{"compound": "Si", "system": "cobalt interstitial adjacent to aluminum at a substitutional site (Coᵢ–Al_Si), charge 0, spin 1, about C3v symmetry, nucleus: Co with 1 Al at 2.42 Å and 9 Si at 2.47 to 2.77 Å, part of the defect and with the most spin", "method": "DD-PBE0 on HSE06 geometries", "spin density integrated over the atom's Voronoi cell [electrons]": 1.576}